DFT results

At the optB88-vdW level, Cu2CaGeS2Te2 (Fmm2, no. 42) (remark: doubtful: it includes the strain energy of another functional's geometry) shows a heat of formation of -0.6 eV atom⁻¹.